Simulation summary

compound & space group & theory & remark & heat of formation [eV per atom] \\
\hline
ordered MgAl$_{0.5}$Ga$_{0.5}$AsO & Pc & optPBE-vdW & - & -1.49 \\
MgCdZn2Se4 & I-42m & vdW-DF2 & - & -0.88 \\
V2InN & R-3m & SCAN & doubtful: it includes the strain energy of another functional's geometry & -0.68 \\
Mo8Si3Ge & P422 & PET-MAD-S 1.6 (machine-learned potential) & - & -0.24 \\
intermetallic Zr$_{4}$CdAg & P4/mmm & hybrid DFT (HSE06) & - & -0.12 \\
beryllium cadmium telluride (BeCd$_{3}$Te$_{4}$) & Amm2 & SCAN+rVV10 & - & -0.38 \\
ordered In$_{0.4}$Ga$_{0.2}$Al$_{0.4}$N & I$\bar{4}$m2 & DFT-PBEsol & - & -0.64 \\
WVSiGe$_{3}$ & Amm2 & LAK & - & 0.04 \\
ordered Hg$_{0.75}$Cd$_{0.25}$Se$_{0.25}$Te$_{0.75}$ & Pmm2 & hybrid DFT (HSE06) & - & -0.35 \\
K$_{2}$NaAsBr$_{2}$Cl$_{4}$ & I4/mmm & DFT-PBEsol & - & -1.40 \\
SrBrI & P4/nmm & r2SCAN+D3(BJ) & - & -2.41 \\
lanthanum palladium arsenide (LaPdAs) & I4$_{1}$md & MS-PBEl & - & -1.29 \\